First-principles data

Calculations on C3Ge2Si5 (R3m) (+3% biaxial strain in the (0001) plane, other dimensions held) with PBE yield a mean distance to the nearest neighbour of 2.025 Å, a shortest distance from C to its first shell of neighbours of 1.918 Å and a longest distance from C to its first shell of neighbours of 2.038 Å.
With r2SCAN, we obtain for InN6Sc5 (P2/m) (+1% uniaxial strain along [010]) a lowest optical phonon at the zone centre (negative if imaginary) of 125.4 cm⁻¹.